r2SCAN on HSE06 geometries run on monoclinic HfO2 [P21/c], Lu on Hf's site next to W on Hf's site, charge 0, spin 1/2, about C1 symmetry, nucleus: Lu with 7 O at 2.14 to 2.33 Å, part of the defect, 3.3 Å from the atom with the most spin (remark: the isotropic part lacks core polarization) finished: isotropic ¹⁷⁵Lu hyperfine coupling a = 30.3 MHz, anisotropic ¹⁷⁵Lu hyperfine constant b (A∥ = a + 2b) = 1.38 MHz